DFT results

1. HfMo₃N₄ (C2/m): MACE-MPA-0 (machine-learned potential) formation enthalpy -0.59 eV/atom
2. LaFe2CoSi2 (P6/mmm): GGA-PBE cell volume per atom 14.7 Å³ per atom
3. Rb2Li3CoO4 (Ibam): PBE+U maximum spin magnetic moment on a single atom 2.930 Bohr magnetons
4. Y₃ScP₄ (Pm3̄m): r²SCAN incompressibility 92 GPa
5. AuAg (P6̄m2): WC cell volume per atom 17.2 Å³ per atom
6. CdZnTe2 (P-4m2), -1.6% uniaxial strain along [001]: MS2 cell volume per atom 30.8 Å³ per atom
7. smithsonite (ZnCO₃), (101̄0)-plane biaxial strain: -1.5%: mBJ directionally averaged hole effective mass (harmonic mean) 1.918 mₑ
8. TaVGe₂Si₂ (Cm): GGA-PBEsol mean distance d_avg of the 10 nearest atoms from the V site 2.641 Å
9. In2B3N4P (R3m): r2SCAN+rVV10 density of states within about 0.2 eV of the Fermi energy 0.180 states/eV per atom
10. Cr₂WHfN₄ (P3m1), (0001)-plane biaxial strain: -2%: SevenNet-l3i5 (machine-learned potential) energy difference ΔE with respect to the unstrained lattice 7.904 meV atom⁻¹, average in-plane normal stress (+ tensile, − compressive) -6.750 GPa
11. GeBiSbTe4, sheet: HSE06@PBE (remark: doubtful) E_vac − E_VBM 4.66 eV
12. delafossite CuYO₂ (R3̄m): GGA-PBEsol total (electronic + ionic) dielectric constant 10.9
13. ordered W₀.₅Mo₀.₅O₃ (Pm), (001)-plane biaxial strain: -3%: rVV10 (remark: doubtful) directionally averaged hole effective mass (harmonic mean) 1.666 mₑ, energy difference ΔE with respect to the unstrained lattice 22.15 meV atom⁻¹
14. Ti₂TaNbSi₂Ge₂ (Pmm2), (010)-plane biaxial strain: +2%, cell clamped out of plane: GGA-PBE N(EF) 0.517 states/eV per atom, energy difference ΔE with respect to the unstrained lattice 15.03 meV atom⁻¹, average in-plane normal stress (+ tensile, − compressive) 7.326 GPa
15. Bi₂Se₃, atomically thin sheet, in-plane εxx = εyy = +1%: GGA-PBE mean NN distance 2.931 Å, thickness between the outermost atoms 6.965 Å, shortest Se nearest-neighbour distance 2.885 Å, largest Se–ligand distance in the first coordination shell 3.114 Å
16. LaPd₂P₂ (I4/mmm), (001)-plane biaxial strain: +2.4%: rev-vdW-DF2 density of states within about 0.2 eV of the Fermi energy 0.304 states/eV per atom
17. ordered NiSe₀.₅Te₀.₅, atomically thin sheet, εxx = +2.4%, other strain components zero, x ∥ shortest lattice vector: GGA-PBEsol mean NN distance 2.336 Å, thickness between the outermost atoms 3.380 Å, shortest Se nearest-neighbour distance 2.279 Å, largest Se–ligand distance in the first coordination shell 2.346 Å
18. GaAlBN₃ (P6₃mc): LDA calculated bandgap 1.75 eV
19. Pb₃Ge₅ (P3m1): PET-MAD-S 1.6 (machine-learned potential) (remark: without LO-TO splitting) maximum zone-center phonon frequency (no LO-TO splitting) 260 cm⁻¹
20. Ga₄Te₂SeS (Pm): LDA electron band mass 0.28 mₑ
21. ordered Si₀.₇₅Ge₀.₂₅O₂ (Pmm2), in the unit cell of SnSi₃O₈: GGA-PBE calculated bandgap 2.46 eV
22. PbS (F4̄3m): GGA-PBEsol (remark: doubtful: the cell is unstable against strain in DFT) elastic constant C11 40.65 GPa, elastic constant C12 38.44 GPa, elastic constant C44 -8.16 GPa
23. AgAuTe (Cmcm): SevenNet-0 (machine-learned potential) (remark: without LO-TO splitting) maximum zone-center phonon frequency (no LO-TO splitting) 163 cm⁻¹
24. Au₃Cu (Pm3̄m): GGA-PBE calculated bandgap 0.00 eV; vs experiment: band gap = 0 eV (ordered L1_2, metallic, no gap)